Calculated properties

At the r2SCAN+rVV10 level, the ordered MgTe₀.₇₅Se₀.₂₅(0 0 1) surface (space group P4̄m2, tetragonal) (terminated by a half-occupied layer of Mg over Te, Mg and Se, from the bulk band edges) shows an ionization potential of 7.10 eV. At the r2SCAN level, the MgZn₂F₆(1 1 0) surface (space group P4₂/mnm, tetragonal) (terminated by 3 F over Mg₂Zn₄F₆, from the bulk band edges) shows an ionization potential of 9.15 eV. At the r2SCAN level, the (1 1 1) surface of beryllium diphosphide (BeP₂) (space group P4₁2₁2, tetragonal) (terminated by BeP₂ over 3 P, from the bulk band edges) shows an ionization potential of 5.85 eV. At the HSE06 level, the ordered CdTe₀.₂₅Se₀.₇₅(1 0 0) surface (space group P4̄3m, cubic) (terminated by a half-occupied layer of Cd over 2 Se, from the bulk band edges) shows an ionization potential of 5.85 eV.